[r²SCAN + T-matrix] 4H-SiC (P63mc, #186), point defect Y(C), 4H, Y_C(k), q = +3, Y atom relaxed off-site, akin to an Y_i–vacancy complex (remark: not checked against measurements; the defect's scattering is probably a little low; a charged defect's resonance can depend on the cell's size): lowest resonant phonon-scattering frequency (sharp or broad, from the scattering phase shifts) = 3.9 THz